{"formula": "Co3Se4", "sg": "C2/m", "xc": "LDA", "magnetic moment [μ_B/atom]": 0.03}
{"formula": "MnFePBr", "sg": "Pmm2, No. 25", "case": "2D sheet, 3L", "xc": "LDA", "magnetic moment [μ_B/atom]": 1.00}
{"formula": "CoNiAl(112̄0) slab", "sg": "P3m1, No. 156", "case": "film 3.9 angstroms in thickness", "xc": "PBEsol", "magnetic moment [μ_B/atom]": 0.46}
{"formula": "CoAg(112̄0) slab", "sg": "P6̄m2, No. 187", "case": "film 6.8 angstroms in thickness", "xc": "PBE", "magnetic moment [μ_B/atom]": 0.87}
{"formula": "ZrVSe₄(010) slab", "sg": "Pc, No. 7", "case": "film 12.6 angstroms in thickness", "xc": "r2SCAN", "magnetic moment [μ_B/atom]": 0.17}
{"formula": "CrMnTe₂", "sg": "P3̄m1, No. 164", "xc": "PBE", "magnetic moment [μ_B/atom]": 1.90}
{"formula": "CoPtPdNi", "sg": "P4mm, No. 99", "xc": "PBEsol", "magnetic moment [μ_B/atom]": 0.82}
{"formula": "Hf2CoNi3Si4", "sg": "C222", "xc": "r2SCAN", "magnetic moment [μ_B/atom]": 0.14}
{"formula": "VCrTe₃", "sg": "R3̄, No. 148", "xc": "HSE06", "magnetic moment [μ_B/atom]": 1.01}
{"formula": "HfTiSi2", "case": "(010) film, about 10 Å thick (on the ordered crystal's own axes), with Nb for the outermost Hf", "xc": "PBE", "magnetic moment [μ_B/atom]": 0.06}
{"formula": "Ni₂AuAg(010) slab", "sg": "C2/m, No. 12", "case": "film 4.2 angstroms in thickness", "xc": "PBE", "magnetic moment [μ_B/atom]": 0.33}
{"formula": "PdNi", "case": "film with its surfaces parallel to the (110) planes, thickness ≈ 9 Å, indexed as {100} in the underlying cubic cell", "xc": "WC", "magnetic moment [μ_B/atom]": 0.54}
{"formula": "Co₂PdNi₂(110) slab", "sg": "I4mm, No. 107", "case": "film 5.3 angstroms in thickness", "xc": "vdW-DF-cx", "magnetic moment [μ_B/atom]": 1.07}
{"formula": "hübnerite (manganese(II) tungstate)", "case": "(001) facet, film 5.0 angstroms in thickness", "xc": "r2SCAN", "magnetic moment [μ_B/atom]": 0.83}
{"formula": "RhCoAl2", "sg": "P4/mmm", "case": "(110) surface, 6.2 Å film", "xc": "PBEsol", "magnetic moment [μ_B/atom]": 0.05}
{"formula": "CoZn", "sg": "P63/mmc", "case": "(10-10) surface, 6.8 Å film", "xc": "WC", "magnetic moment [μ_B/atom]": 0.69}